Calculated properties

Calculations on monoclinic Li3NbO4 (C2/m, monoclinic) with HSE06 hybrid DFT yield a mean Nb-site bond distance (CN = 6) of 1.986 Å. Calculations on monoclinic In6NbSbTe4 (C2/m, monoclinic) with DFT (PBEsol) yield a mean Nb-site bond distance (CN = 6) of 2.895 Å. With r2SCAN+D3(BJ), we obtain for Nb4S5Se3 (Cm) a mean Nb-site bond distance (CN = 6) of 2.520 Å. With r2SCAN meta-GGA, we obtain for monoclinic Ca2HfNbN4 (P2/m, monoclinic) a mean Nb-site bond distance (CN = 6) of 2.191 Å.